Simulation summary

* Sr$_{7}$PdSn$_{8}$O$_{24}$ (strontium palladium tin oxide) (space group P4mm, #99): r2SCANh net magnetization 0.0 Bohr magnetons per atom
* Ca$_{2}$Co$_{3}$O$_{8}$ (calcium cobalt oxide) (space group R$\bar{3}$m, #166): r2SCAN+U (remark: the magnetic order is undecided) net magnetization 0.2 Bohr magnetons per atom